First-principles data

| crystal | space group | theory | remark | result | expt. |
|---|---|---|---|---|---|
| AlGeTe | R3̄m, no. 166 | HSE06+D3 | - | lattice thermal conductivity along a at 300 K by the Boltzmann equation in HSE06 25.22 W/(m K); lattice thermal conductivity along b at 300 K by the Boltzmann equation in HSE06 25.22 W/(m K); lattice thermal conductivity along c at 300 K by the Boltzmann equation in HSE06 3.44 W/(m K); share of the heat-carrying phonons' scattering that is by four-phonon collisions at 300 K by the Boltzmann equation in HSE06 10.2 %; lattice thermal conductivity in its best direction at 300 K by the Boltzmann equation in HSE06 25.22 W/(m K); free path beyond which half of the heat is carried at 300 K by the Boltzmann equation in HSE06 85.3 nm | - |
| austinite (CaZnAsO₅H) | - | HSE06 | - | lattice thermal conductivity along a at 300 K by the Boltzmann equation in HSE06 1.49 W/(m K); lattice thermal conductivity along b at 300 K by the Boltzmann equation in HSE06 1.22 W/(m K); lattice thermal conductivity along c at 300 K by the Boltzmann equation in HSE06 1.46 W/(m K); free path beyond which half of the heat is carried at 300 K by the Boltzmann equation in HSE06 9.9 nm; mean lattice thermal conductivity with one isotope of each element at 300 K by the Boltzmann equation in HSE06 1.40 W/(m K); share of the heat-carrying phonons' scattering that is by four-phonon collisions at 300 K by the Boltzmann equation in HSE06 13.2 % | - |
| Sc₂SrO₄ | Cmcm, no. 63 | HSE06 | - | lattice thermal conductivity along a at 300 K by the Boltzmann equation in HSE06 10.72 W/(m K); lattice thermal conductivity along b at 300 K by the Boltzmann equation in HSE06 6.65 W/(m K); lattice thermal conductivity along c at 300 K by the Boltzmann equation in HSE06 7.50 W/(m K); free path beyond which half of the heat is carried at 300 K by the Boltzmann equation in HSE06 29.0 nm; mean lattice thermal conductivity with one isotope of each element at 300 K by the Boltzmann equation in HSE06 8.31 W/(m K); share of the heat-carrying phonons' scattering that is by four-phonon collisions at 300 K by the Boltzmann equation in HSE06 6.6 % | - |
| BiGaO3 | Pcca | HSE06 | - | lattice thermal conductivity along a at 300 K by the Boltzmann equation in HSE06 4.32 W/(m K); lattice thermal conductivity along b at 300 K by the Boltzmann equation in HSE06 2.78 W/(m K); lattice thermal conductivity along c at 300 K by the Boltzmann equation in HSE06 1.66 W/(m K); free path beyond which half of the heat is carried at 300 K by the Boltzmann equation in HSE06 11.1 nm; mean lattice thermal conductivity with one isotope of each element at 300 K by the Boltzmann equation in HSE06 2.94 W/(m K); share of the heat-carrying phonons' scattering that is by four-phonon collisions at 300 K by the Boltzmann equation in HSE06 12.9 % | - |
| NaGeBO4 | I-4 | HSE06 | - | lattice thermal conductivity along a at 300 K by the Boltzmann equation in HSE06 10.34 W/(m K); lattice thermal conductivity along b at 300 K by the Boltzmann equation in HSE06 10.34 W/(m K); lattice thermal conductivity along c at 300 K by the Boltzmann equation in HSE06 7.21 W/(m K); free path beyond which half of the heat is carried at 300 K by the Boltzmann equation in HSE06 30.2 nm; mean lattice thermal conductivity with one isotope of each element at 300 K by the Boltzmann equation in HSE06 9.36 W/(m K); share of the heat-carrying phonons' scattering that is by four-phonon collisions at 300 K by the Boltzmann equation in HSE06 19.3 % | - |
| ordered In₀.₂₅Al₀.₇₅P | P4̄3m, no. 215 | HSE06 | - | lattice thermal conductivity along a at 300 K by the Boltzmann equation in HSE06 36.30 W/(m K); lattice thermal conductivity along b at 300 K by the Boltzmann equation in HSE06 36.30 W/(m K); lattice thermal conductivity along c at 300 K by the Boltzmann equation in HSE06 36.30 W/(m K); free path beyond which half of the heat is carried at 300 K by the Boltzmann equation in HSE06 205.7 nm; mean lattice thermal conductivity with one isotope of each element at 300 K by the Boltzmann equation in HSE06 36.42 W/(m K); share of the heat-carrying phonons' scattering that is by four-phonon collisions at 300 K by the Boltzmann equation in HSE06 6.4 % | - |
| ilmenite-type MgGeO₃ | - | HSE06 | - | lattice thermal conductivity along a at 300 K by the Boltzmann equation in HSE06 17.60 W/(m K); lattice thermal conductivity along b at 300 K by the Boltzmann equation in HSE06 17.60 W/(m K); lattice thermal conductivity along c at 300 K by the Boltzmann equation in HSE06 13.68 W/(m K); free path beyond which half of the heat is carried at 300 K by the Boltzmann equation in HSE06 62.1 nm; mean lattice thermal conductivity with one isotope of each element at 300 K by the Boltzmann equation in HSE06 16.71 W/(m K); share of the heat-carrying phonons' scattering that is by four-phonon collisions at 300 K by the Boltzmann equation in HSE06 3.0 % | - |
| InMg₂SbN₄ | Pmn2₁, no. 31 | HSE06 | - | lattice thermal conductivity along a at 300 K by the Boltzmann equation in HSE06 62.71 W/(m K); lattice thermal conductivity along b at 300 K by the Boltzmann equation in HSE06 39.02 W/(m K); lattice thermal conductivity along c at 300 K by the Boltzmann equation in HSE06 49.81 W/(m K); free path beyond which half of the heat is carried at 300 K by the Boltzmann equation in HSE06 301.5 nm; mean lattice thermal conductivity with one isotope of each element at 300 K by the Boltzmann equation in HSE06 51.84 W/(m K); share of the heat-carrying phonons' scattering that is by four-phonon collisions at 300 K by the Boltzmann equation in HSE06 3.2 % | - |
| AlBN2 | Pmc21 | HSE06 | - | lattice thermal conductivity along a at 300 K by the Boltzmann equation in HSE06 75.80 W/(m K); lattice thermal conductivity along b at 300 K by the Boltzmann equation in HSE06 79.33 W/(m K); lattice thermal conductivity along c at 300 K by the Boltzmann equation in HSE06 80.36 W/(m K); free path beyond which half of the heat is carried at 300 K by the Boltzmann equation in HSE06 152.2 nm; mean lattice thermal conductivity with one isotope of each element at 300 K by the Boltzmann equation in HSE06 79.61 W/(m K); share of the heat-carrying phonons' scattering that is by four-phonon collisions at 300 K by the Boltzmann equation in HSE06 1.9 % | - |
| B₄C | Cm, no. 8 | HSE06 | - | lattice thermal conductivity along a at 300 K by the Boltzmann equation in HSE06 168.12 W/(m K); lattice thermal conductivity along b at 300 K by the Boltzmann equation in HSE06 173.60 W/(m K); lattice thermal conductivity along c at 300 K by the Boltzmann equation in HSE06 171.92 W/(m K); free path beyond which half of the heat is carried at 300 K by the Boltzmann equation in HSE06 458.4 nm; mean lattice thermal conductivity with one isotope of each element at 300 K by the Boltzmann equation in HSE06 201.89 W/(m K); share of the heat-carrying phonons' scattering that is by four-phonon collisions at 300 K by the Boltzmann equation in HSE06 0.9 % | B4C (R-3m): thermal conductivity 28.8 W/(m K) (ceramic, 298 K); B4C (rhombohedral, R-3m): thermal conductivity 29 W/(m K) (293 K) |
| pyrochlore Sn₂Dy₂O₇ | - | HSE06 | - | lattice thermal conductivity along a at 300 K by the Boltzmann equation in HSE06 2.33 W/(m K); lattice thermal conductivity along b at 300 K by the Boltzmann equation in HSE06 2.33 W/(m K); lattice thermal conductivity along c at 300 K by the Boltzmann equation in HSE06 2.33 W/(m K); free path beyond which half of the heat is carried at 300 K by the Boltzmann equation in HSE06 15.8 nm; mean lattice thermal conductivity with one isotope of each element at 300 K by the Boltzmann equation in HSE06 2.34 W/(m K); share of the heat-carrying phonons' scattering that is by four-phonon collisions at 300 K by the Boltzmann equation in HSE06 26.3 % | - |
| MgZn3O4 | Cm | HSE06 | - | lattice thermal conductivity along a at 300 K by the Boltzmann equation in HSE06 30.72 W/(m K); lattice thermal conductivity along b at 300 K by the Boltzmann equation in HSE06 36.49 W/(m K); lattice thermal conductivity along c at 300 K by the Boltzmann equation in HSE06 30.67 W/(m K); free path beyond which half of the heat is carried at 300 K by the Boltzmann equation in HSE06 160.5 nm; mean lattice thermal conductivity with one isotope of each element at 300 K by the Boltzmann equation in HSE06 35.05 W/(m K); share of the heat-carrying phonons' scattering that is by four-phonon collisions at 300 K by the Boltzmann equation in HSE06 6.9 % | - |
| BeZnSe₂ | I4̄2d, no. 122 | HSE06 | - | lattice thermal conductivity along a at 300 K by the Boltzmann equation in HSE06 17.90 W/(m K); lattice thermal conductivity along b at 300 K by the Boltzmann equation in HSE06 17.90 W/(m K); lattice thermal conductivity along c at 300 K by the Boltzmann equation in HSE06 18.21 W/(m K); free path beyond which half of the heat is carried at 300 K by the Boltzmann equation in HSE06 173.5 nm; mean lattice thermal conductivity with one isotope of each element at 300 K by the Boltzmann equation in HSE06 19.30 W/(m K); share of the heat-carrying phonons' scattering that is by four-phonon collisions at 300 K by the Boltzmann equation in HSE06 7.8 % | - |
| Cs2Mg3Te4 | Ibam | HSE06 | - | lattice thermal conductivity along a at 300 K by the Boltzmann equation in HSE06 0.63 W/(m K); lattice thermal conductivity along b at 300 K by the Boltzmann equation in HSE06 0.55 W/(m K); lattice thermal conductivity along c at 300 K by the Boltzmann equation in HSE06 0.33 W/(m K); free path beyond which half of the heat is carried at 300 K by the Boltzmann equation in HSE06 5.7 nm; mean lattice thermal conductivity with one isotope of each element at 300 K by the Boltzmann equation in HSE06 0.51 W/(m K); share of the heat-carrying phonons' scattering that is by four-phonon collisions at 300 K by the Boltzmann equation in HSE06 19.2 % | - |
| AlCdCuTe₃ | Cm, no. 8 | HSE06 | - | lattice thermal conductivity along a at 300 K by the Boltzmann equation in HSE06 4.76 W/(m K); lattice thermal conductivity along b at 300 K by the Boltzmann equation in HSE06 5.81 W/(m K); lattice thermal conductivity along c at 300 K by the Boltzmann equation in HSE06 4.87 W/(m K); free path beyond which half of the heat is carried at 300 K by the Boltzmann equation in HSE06 135.0 nm; mean lattice thermal conductivity with one isotope of each element at 300 K by the Boltzmann equation in HSE06 5.22 W/(m K); share of the heat-carrying phonons' scattering that is by four-phonon collisions at 300 K by the Boltzmann equation in HSE06 16.0 % | - |
| HfGd₂O₅ | Cmcm, no. 63 | HSE06 | without scattering by spins | lattice thermal conductivity along a at 300 K by the Boltzmann equation in HSE06 10.18 W/(m K); lattice thermal conductivity along b at 300 K by the Boltzmann equation in HSE06 7.15 W/(m K); lattice thermal conductivity along c at 300 K by the Boltzmann equation in HSE06 11.83 W/(m K); mean lattice thermal conductivity with one isotope of each element at 300 K by the Boltzmann equation in HSE06 9.76 W/(m K); lattice thermal conductivity in its best direction at 300 K by the Boltzmann equation in HSE06 11.83 W/(m K) | - |
| ScAsTe | Pnma | HSE06 | - | lattice thermal conductivity along a at 300 K by the Boltzmann equation in HSE06 4.84 W/(m K); lattice thermal conductivity along b at 300 K by the Boltzmann equation in HSE06 6.47 W/(m K); lattice thermal conductivity along c at 300 K by the Boltzmann equation in HSE06 4.07 W/(m K); free path beyond which half of the heat is carried at 300 K by the Boltzmann equation in HSE06 30.0 nm; mean lattice thermal conductivity with one isotope of each element at 300 K by the Boltzmann equation in HSE06 5.19 W/(m K); share of the heat-carrying phonons' scattering that is by four-phonon collisions at 300 K by the Boltzmann equation in HSE06 3.7 % | - |
| Mg3TeO6 | R-3 | HSE06 | - | lattice thermal conductivity along a at 300 K by the Boltzmann equation in HSE06 7.53 W/(m K); lattice thermal conductivity along b at 300 K by the Boltzmann equation in HSE06 7.53 W/(m K); lattice thermal conductivity along c at 300 K by the Boltzmann equation in HSE06 7.56 W/(m K); free path beyond which half of the heat is carried at 300 K by the Boltzmann equation in HSE06 37.3 nm; mean lattice thermal conductivity with one isotope of each element at 300 K by the Boltzmann equation in HSE06 7.62 W/(m K); share of the heat-carrying phonons' scattering that is by four-phonon collisions at 300 K by the Boltzmann equation in HSE06 5.9 % | - |
| Sm2Te3 | Pnma | HSE06 | k-mesh untested | lattice thermal conductivity along a at 300 K by the Boltzmann equation in HSE06 1.54 W/(m K); lattice thermal conductivity along b at 300 K by the Boltzmann equation in HSE06 2.21 W/(m K); lattice thermal conductivity along c at 300 K by the Boltzmann equation in HSE06 1.35 W/(m K); mean lattice thermal conductivity with one isotope of each element at 300 K by the Boltzmann equation in HSE06 1.73 W/(m K); lattice thermal conductivity in its best direction at 300 K by the Boltzmann equation in HSE06 2.21 W/(m K) | - |
| ordered In₁.₅Ga₀.₅O₃ | R3̄, no. 148 | HSE06 | - | lattice thermal conductivity along a at 300 K by the Boltzmann equation in HSE06 11.61 W/(m K); lattice thermal conductivity along b at 300 K by the Boltzmann equation in HSE06 11.61 W/(m K); lattice thermal conductivity along c at 300 K by the Boltzmann equation in HSE06 9.80 W/(m K); free path beyond which half of the heat is carried at 300 K by the Boltzmann equation in HSE06 103.3 nm; mean lattice thermal conductivity with one isotope of each element at 300 K by the Boltzmann equation in HSE06 11.02 W/(m K); share of the heat-carrying phonons' scattering that is by four-phonon collisions at 300 K by the Boltzmann equation in HSE06 3.0 % | - |
| chalcopyrite BeSiAs2 | I-42d | HSE06 | - | lattice thermal conductivity along a at 300 K by the Boltzmann equation in HSE06 137.01 W/(m K); lattice thermal conductivity along b at 300 K by the Boltzmann equation in HSE06 137.01 W/(m K); lattice thermal conductivity along c at 300 K by the Boltzmann equation in HSE06 139.94 W/(m K); free path beyond which half of the heat is carried at 300 K by the Boltzmann equation in HSE06 434.1 nm; mean lattice thermal conductivity with one isotope of each element at 300 K by the Boltzmann equation in HSE06 139.39 W/(m K); share of the heat-carrying phonons' scattering that is by four-phonon collisions at 300 K by the Boltzmann equation in HSE06 14.6 % | - |
| BiTeSe | C2/m, no. 12 | HSE06+D3 | without scattering by electrons | lattice thermal conductivity along a at 300 K by the Boltzmann equation in HSE06 0.84 W/(m K); lattice thermal conductivity along b at 300 K by the Boltzmann equation in HSE06 1.91 W/(m K); lattice thermal conductivity along c at 300 K by the Boltzmann equation in HSE06 3.87 W/(m K); lattice thermal conductivity in its best direction at 300 K by the Boltzmann equation in HSE06 3.88 W/(m K); mean lattice thermal conductivity with one isotope of each element at 300 K by the Boltzmann equation in HSE06 2.22 W/(m K) | - |
| wurtzite-stannite MgCu₂SiSe₄ | - | HSE06 | - | lattice thermal conductivity along a at 300 K by the Boltzmann equation in HSE06 3.57 W/(m K); lattice thermal conductivity along b at 300 K by the Boltzmann equation in HSE06 2.80 W/(m K); lattice thermal conductivity along c at 300 K by the Boltzmann equation in HSE06 3.45 W/(m K); free path beyond which half of the heat is carried at 300 K by the Boltzmann equation in HSE06 124.1 nm; mean lattice thermal conductivity with one isotope of each element at 300 K by the Boltzmann equation in HSE06 3.34 W/(m K); share of the heat-carrying phonons' scattering that is by four-phonon collisions at 300 K by the Boltzmann equation in HSE06 14.9 % | - |
| HfS₂O₈ | Pnma, no. 62 | HSE06 | - | lattice thermal conductivity along a at 300 K by the Boltzmann equation in HSE06 1.13 W/(m K); lattice thermal conductivity along b at 300 K by the Boltzmann equation in HSE06 1.57 W/(m K); lattice thermal conductivity along c at 300 K by the Boltzmann equation in HSE06 1.20 W/(m K); free path beyond which half of the heat is carried at 300 K by the Boltzmann equation in HSE06 9.1 nm; mean lattice thermal conductivity with one isotope of each element at 300 K by the Boltzmann equation in HSE06 1.31 W/(m K); share of the heat-carrying phonons' scattering that is by four-phonon collisions at 300 K by the Boltzmann equation in HSE06 29.7 % | - |